First-principles data

Q: What does r2SCAN+rVV10 give for the band of the antisymmetric Si-C stretch of CH3 bonded to Si (mixed with the rock of CH3 bonded to Si; 2 modes per cell) at the reacting site after the step SiMe3(NMe2) → SiMe3* + NMe2* on bare hexagonal-structure La2O3(0001) slab (1.2 nm² supercell) (remark: such values missed their lab check in r2SCAN+rVV10; the product may have lower forms)?
A: The harmonic wave number of the lowest-energy mode in the band is 674 cm-1 and the position of the band's highest-lying mode in the harmonic approximation is 682 cm-1.

Q: What does rev-vdW-DF2 give for Co/Si-terminated CoSi2(110) with B at the transition state for inward diffusion (1.2 boron atoms nm⁻², on the path linking the energetically preferred shallow (≤ 2.15 Å) and deeper (2.15–4.3 Å) subsurface positions) (remark: the saddle leads to a state with a displaced host atom)?
A: The smaller of the two boron normal-mode frequencies transverse to the reaction path with the host immobilized is 420 cm-1 and the larger of the two boron normal-mode frequencies transverse to the reaction path with the host immobilized is 665 cm-1.

Task: estimate the r2SCAN on HSE06 geometries result for a substitutional chromium impurity (Cr_Ge) in diamond-cubic Ge (Fd-3m) (at the measured lattice, charge -1, spin 3/2, about C3v symmetry, nucleus: Ge with 4 Ge at 2.43 to 2.45 Å, 6.12 Å from the atom with the most spin, mean of 3 alike) (remark: may be spin-contaminated; sensitive to the k-mesh).
Answer: ∫(ρ↑ − ρ↓) dV over the atom's Voronoi cell 0.005 electrons

Q: What does r²SCAN give for NbN (niobium nitride) (Fm-3m) (tensile axis ∥ [221], all other σ_ij = 0) (remark: in r2SCAN the structure is unstable, or nearly so, even before it's strained)?
A: The lateral strain in the [1-10] direction at 8.8% elongation is -5.1 % and the lateral strain in the [1-10] direction at 10% elongation is -6.9 %.